Calculated properties

Sr4Ti3O10 (I4/mmm) | revM06 | computed E_g^dir 5.720 eV
Ge2Nb2O7 (C2/m) | evGW0@r2SCAN | computed E_g^dir 3.008 eV
Ag2MgSnS3Se (Cm) | evGW0@r2SCAN | computed E_g^dir 1.641 eV
Pb3Bi2S6 (R-3m) | DD-r2SCANH+SOC | computed E_g^dir 0.674 eV